Simulation summary

Q: What does r²SCAN+rVV10 give for a sheet of FeGeOSe (space group Pca21) (2 layers) (remark: not the ground state)?
A: The net magnetic moment μ is 1.0 μB per atom.

Q: What does r²SCAN+D3(BJ)-ATM give for BaPd2InGe (space group P4/nmm)?
A: The average DOS within approximately ±0.2 eV of the Fermi level is 0.594 states/eV per atom.

Task: estimate the PET-OMat-S (machine-learned potential) result for the (010) facet of magnesium beryllium cadmium telluride MgBeCd2Te4 (space group #8) (11.0-Å-thick slab).
Answer: surface energy γ 0.2 J/m^2

Q: What does r2SCAN give for an arsenic atom occupying a selenium lattice site (As_Se) (site 2 of 3) in Cd5ZnSe5Te (space group #143) (1 of 15 replaced) (remark: doubtful: the moment doesn't fit the electron count, so bands are partly filled on this k-mesh)?
A: The computed largest E_g near the Fermi energy is 0.735 eV and the computed energy gap between occupied and unoccupied states is 0.000 eV.

Q: What does HSE06 give for the (001) facet of intermetallic Fe3Ni8 (space group #12) (8.6-Å-thick slab) (remark: doubtful: it includes the strain energy of another functional's geometry)?
A: The surface energy γ is 2.2 J/m^2.

Task: estimate the WC result for ZnSiO3 (zinc metasilicate) (space group #38).
Answer: computed band-gap energy 3.0 eV

Q: What does HSE06 give for a neutral Nb-on-Ta antisite in TaNbPd (space group P4/nmm) (24-atom cell)?
A: The average DOS within approximately ±0.4 eV of the Fermi level is 0.618 states/eV per atom.

Task: estimate the PBEsol result for intermetallic Ta6Ni7 (space group #166) (remark: without LO-TO splitting).
Answer: highest phonon wavenumber at q = 0 (without LO–TO splitting) 355 cm-1

Q: What does PET-MAD-S 1.6 (machine-learned potential) give for Ti2PtSiGe (space group #26)?
A: The VRH shear modulus G is 79.32 GPa, the Hill Young's modulus E_H is 201.4 GPa, the maximum phonon frequency at Γ (simulation cell) is 406.4 cm-1, the alloy formation enthalpy from the P4/mbm parent compounds Ti2PtSi2 and Ti2PtGe2 is -1.946 meV/atom, the Hill-averaged Poisson ratio is 0.270 and the speed of sound (longitudinal, polycrystalline) is 5.441 km s⁻¹.

Q: What does r²SCAN+D3(BJ) give for Sb substituting for S (site 2 of 3) in Zn6S3Se2Te (space group Cm) (1 in 9)?
A: The substitutional energy is 3.0 eV.

Q: What does r2SCAN give for intermetallic Ag2CuAl9 (space group #147)?
A: The average DOS within approximately ±0.4 eV of the Fermi level is 0.349 states/eV per atom.

Task: estimate the r²SCAN+D3(BJ) result for a lutetium atom occupying a tantalum lattice site (Lu_Ta) in trirutile Ta2VO6 (1 of 8 replaced) (remark: not the ground state).
Answer: substitutional energy -2.2 eV

Task: estimate the AM05 result for the (100) facet of titanium tantalum silicide Ti2TaSi2 (space group #127) (10.0-Å-thick slab).
Answer: vacuum work function 3.7 eV

Task: estimate the v2-sregTM result for Hf2Si (dihafnium silicide) (space group #189).
Answer: computed band-gap energy 0.0 eV

Q: What does PBEsol give for Sn substituting for Ta in TaFeRhZn (space group F-43m) (1 in 8)?
A: The substitutional energy is 0.8 eV.

Q: What does PBEsol give for Pb3Ti2SnO9 (space group Cm)?
A: The average volume per atom is 13 A^3/atom.

Task: estimate the PET-OMat-S (machine-learned potential) result for Ba substituting for Cs (site 2 of 2) in Cs3H2F (space group Immm) (1 in 27).
Answer: substitutional energy -0.7 eV

Q: What does WC give for the (10-10) facet of strontium platinum germanide SrPt2Ge (space group #194) (7.5-Å-thick slab) (remark: doubtful)?
A: The average DOS within approximately ±0.2 eV of the Fermi level is 0.513 states/eV per atom.

Task: estimate the r²SCAN+D3(BJ) result for Nb4Pt4S15Br (space group #156).
Answer: lattice parameter a 6.999 angstrom and lattice parameter c 11.13 angstrom

Q: What does r2SCAN give for a neutral gallium-site vacancy (V_Ga) (site 2 of 2) in indium gallium arsenide In5Ga2As7 (space group #160) (cell size N_atoms = 42) (remark: doubtful: the moment doesn't fit the electron count, so bands are partly filled on this k-mesh)?
A: The computed energy gap between occupied and unoccupied states is 0.000 eV.

Q: What does PBEsol give for neutral iron on the magnesium site (Fe_Mg) in intermetallic MgFe2 (space group #194) (in the magnesium-rich limit, using a cell of 36 atoms)?
A: The formation enthalpy is 0.2 eV.

Q: What does evGW0@r²SCAN give for the cesium lithium gallium oxide Cs2Li3GaO4 (space group #72)?
A: The computed largest E_g near the Fermi energy is 6.473 eV and the computed energy gap between occupied and unoccupied states is 6.473 eV.

Q: What does PET-MAD-S 1.6 (machine-learned potential) give for Cu2ZnGeTe3Se (space group #8)?
A: The transverse acoustic velocity v_T in polycrystalline form is 2.074 km s⁻¹ and the Debye characteristic temperature from elastic data is 233.3 K.

Q: What does r2SCAN give for a neutral O vacancy (site 1 of 4) in In3GeO6 (space group Cmc21) (40-atom cell, from the pure elements)?
A: The formation enthalpy is 2.9 eV.

Task: estimate the r²SCAN+D3(BJ)-ATM+SOC result for the (010) facet of yttrium iridium silicide Y2IrSi (space group #38) (4.1-Å-thick slab).
Answer: vacuum work function 3.0 eV

Task: estimate the rVV10 result for a neutral interstitial oxygen atom (O_i) in TaMo3Se4Te4 (space group #8) (supercell size: 24 atoms, reference: pure elements).
Answer: formation enthalpy -1.6 eV

Q: What does r²SCAN+SOC give for a neutral iridium-site vacancy (V_Ir) in intermetallic Ru6IrAg (space group #123) (supercell size: 32 atoms, reference: pure elements) (remark: doubtful: it includes the strain energy of another functional's geometry)?
A: The formation enthalpy is 3.7 eV.

Q: What does LDA give for a free-standing 2D crystal of HfSeTe (space group #164) (thickness 1 layer) (remark: doubtful: it includes the strain energy of another functional's geometry)?
A: The ΔE_f is -1.0 eV per atom.

Q: What does HSE06 give for the (110) facet of intermetallic TaRuAu (space group #107) (9.3-Å-thick slab) (remark: doubtful)?
A: The vacuum work function is 4.9 eV.

Task: estimate the PBEsol result for a nitrogen atom occupying an oxygen lattice site (N_O) (next to 2 La, 1 Lu and 1 Y) in lanthanum yttrium lutetium oxide La3Y2LuO9 (space group #156) (11.1% N doping).
Answer: total magnetic moment per cell 1 μ_B and maximum local spin moment 0.690 μ_B

Q: What does optPBE-vdW give for a neutral Ni vacancy (6-fold site) in La2Ni3Ga2 (space group P21/m) (28-atom cell)?
A: The average DOS within approximately ±0.4 eV of the Fermi level is 0.657 states/eV per atom.

Task: estimate the SG4 result for Ba2Ga3Al4Ge (space group P-4m2).
Answer: computed band-gap energy 0.0 eV